Compound  System  Functional  Remark  Areal density of contacts between scandium in the film and molybdenum in the electrode [per nm²]  Minimum distance between Sc in the film and Mo in the electrode [Å]  Mean contact distance between the film's scandium and the electrode's molybdenum atoms [Å]
wurtzite Al0.67Sc0.33N(0001) capacitor with short-circuited Mo(110) electrodes  8 cation planes thick, ordered alloy with zigzag chains of the rarer cation, at +1% biaxial strain, bcc Mo strained to fit the film, abrupt single-domain model, at the interface that the polarization points away from  r2SCAN+rVV10  not checked against measurements  14.2  2.71  3.22